optB88-vdW//r²SCAN+rVV10 run on clean W(110) surface, bis(acetylacetonato)dioxomolybdenum adsorbed, A = 1.48 nm² per cell (remark: not checked against measurements; the adsorbed molecule has a nearly broken bond) finished: ΔE_ads for the molecularly adsorbed state (negative = stable) = -5.24 eV
HSE06-D3(BJ)//r²SCAN+rVV10 run on amorphous SiO2 with 4.1 OH/nm², tetrakis(dimethylamido)hafnium adsorbed on a full inhibitor layer of butyltrihydroxysilane (bound by Si(nBu)(OH)3 + H* → SiC4H11O2* + H2O; 2.8 per nm²), A = 1.45 nm² per cell (remark: not checked against measurements; one patch of a glass that a learned potential made; the slab has a lower form) finished: ΔE_ads for the molecularly adsorbed state (negative = stable) = -1.29 eV
r²SCAN+rVV10 run on bare Ru(0001), HfCl4 adsorbed on a full inhibitor layer of butanethiol (bound by BuSH → C4H9S* + ½ H2; 5.7 per nm²), less one molecule per cell,, 1.57 nm² cell (remark: not checked against measurements) finished: ΔE_ads for the molecularly adsorbed state (negative = stable) = -0.43 eV
rev-vdW-DF2//r²SCAN+rVV10 run on a-Si3N4 slab terminated by NH2 (4.3 nm⁻²) and NH (4.3 nm⁻²), (1,3-cyclohexadiene)(p-cymene)ruthenium adsorbed on a full inhibitor layer of acetylacetone (enol) (bound by Hacac + NH2* → C5H7O2* + NH3; 3.4 per nm²), A = 1.16 nm² per cell (remark: not checked against measurements; one patch of a glass that a learned potential made; the slab has a lower form) finished: ΔE_ads for the molecularly adsorbed state (negative = stable) = -0.76 eV
optB88-vdW//r²SCAN+rVV10 run on hydroxylated m-ZrO2(-111) with 4.5 bridging OH/nm², bis(ethylcyclopentadienyl)ruthenium adsorbed on a full inhibitor layer of aniline (bound by aniline + OH* → C6H6N* + H2O; 2.3 per nm²), less one molecule per cell,, A = 1.33 nm² per cell (remark: not checked against measurements) finished: ΔE_ads for the molecularly adsorbed state (negative = stable) = -1.46 eV
rev-vdW-DF2//r²SCAN+rVV10 run on clean Cu(111) surface, tetrakis(dimethylamido)hafnium adsorbed on a full inhibitor layer of ethanol (bound by EtOH → C2H5O* + ½ H2; 4.7 per nm²), less one molecule per cell,, A = 1.48 nm² per cell (remark: not checked against measurements; the inhibitors move aside, over an unknown barrier) finished: ΔE_ads for the molecularly adsorbed state (negative = stable) = -0.58 eV
r²SCAN+rVV10 run on clean Mo(110) surface, bis(2,4-dimethylpentadienyl)ruthenium adsorbed, A = 1.12 nm² per cell (remark: the adsorbed molecule has a nearly broken bond) finished: ΔE_ads for the molecularly adsorbed state (negative = stable) = -4.78 eV
optB88-vdW//r²SCAN+rVV10 run on bare TiN(100), H2O adsorbed on a full inhibitor layer of ethanol (bound by EtOH → C2H5O* + ½ H2; 6.7 per nm²), 1.78 nm² cell (remark: r2SCAN+rVV10 missed its lab check on layers' densities and losses; the reference surface relaxed to a lower form) finished: ΔE_ads for the molecularly adsorbed state (negative = stable) = -0.93 eV
r²SCAN+rVV10 run on model native oxide of W: a-WO3, 4.1 OH nm⁻², MoCl5 adsorbed on a full inhibitor layer of butanethiol (bound by BuSH + OH* → C4H9S* + H2O; 4.1 per nm²), less one molecule per cell,, A = 1.46 nm² per cell (remark: not checked against measurements; includes a rearrangement of the surface; one patch of a glass that a learned potential made) finished: ΔE_ads for the molecularly adsorbed state (negative = stable) = -1.34 eV
ωB97M-V//r²SCAN+rVV10 run on amorphous HfO2 with 6.7 OH/nm², H2O adsorbed on a full inhibitor layer of butanethiol (bound by BuSH + OH* → C4H9S* + H2O; 3.3 per nm²), A = 1.19 nm² per cell (remark: r2SCAN+rVV10 missed its lab check on layers' densities and losses; one patch of a glass that a learned potential made) finished: ΔE_ads for the molecularly adsorbed state (negative = stable) = -0.69 eV
rev-vdW-DF2//r²SCAN+rVV10 run on amorphous Al2O3 with 7.2 OH per nm², trimethoxy(phenyl)silane adsorbed, 2.22 nm² cell (remark: not checked against measurements; one patch of a glass that a learned potential made; the slab has a lower form) finished: ΔE_ads for the molecularly adsorbed state (negative = stable) = -1.48 eV
HSE06-D3(BJ)//r²SCAN+rVV10 run on native oxide of Co metal (wurtzite CoO(0001) model, 5.7 bridging OH groups per nm²), HfCl4 adsorbed on a full inhibitor layer of acetic acid (bound by AcOH + OH* → C2H3O2* + H2O; 5.7 per nm²), A = 1.40 nm² per cell (remark: not checked against measurements; includes a rearrangement of the surface) finished: ΔE_ads for the molecularly adsorbed state (negative = stable) = -0.56 eV